DFT results

Zr2Te2Se (P-3m1) by r2SCAN+rVV10 -> plasma frequency 3.03 eV, vF,rms 5.28 ×10⁵ m/s, ρλ 30.2 ×10⁻¹⁶ Ω m², ωp,min 1.16 eV, largest principal plasma frequency 3.61 eV, electrical resistivity times electron mean free path (ρ·λ) for transport along the best axis 21.6 ×10⁻¹⁶ Ω m²